Crystal & Space group & Method & Magnetization [T] & Spin polarization ratio at the Fermi level [%] \\
\hline
Mn$_{2}$Cu$_{3}$Au$_{4}$ & C2/m, No. 12 & r²SCAN & 0.75 & -2 \\